Si vacancy near the interface of nitrided SiO2 on Si(110), d = 8.4 Å into Si from interface 1, 4 bonded Si neighbours
functional: HSE06
remark: one site in one model; one charge is only metastable; this method missed its lab check
ε_vert(+2→+1) − EV(Si): 0.07 eV
reorganisation energy released in charge state +1 after vertical charge transition from +2: 0.15 eV
ε_vert(+1→+2) − EV(Si): -0.30 eV
reorganisation energy released in charge state +2 after vertical charge transition from +1: 0.23 eV
ΔQ (+2/+1): 4.7 amu^½ Å

silicon monovacancy near the interface of Si4O5N2 with the (001) face of silicon, 1.0 Å into the Si from interface 1, at a site bonded to 1 O + 3 Si
functional: HSE06
remark: one site in one model; one charge is only metastable; its rebonding leaves an atom further out short of a bond; this method missed its lab check; includes rebonding
ε_vert(+2→+1) − EV(Si): 0.32 eV
reorganisation energy released in charge state +1 after vertical charge transition from +2: 0.51 eV
ΔQ (+2/+1): 7.2 amu^½ Å